Calculated properties

Within r²SCAN+rVV10, a film of monoclinic HfZrO₄(001) [ferroelectric hafnia (100)] on cubic Ca₃SnO(100) is found to have a work of separation of 1.28 J/m², a shortest distance across of 2.09 Å and an interface dipole of 2.06 eV.

I4/mmm Ba2ZrO4(001) on P63/mmc InSe(0001) was studied in r²SCAN+rVV10 with HSE06 band edges, where its valence offset (film less substrate) equals 0.49 eV and its conduction offset (film less substrate) equals 3.98 eV.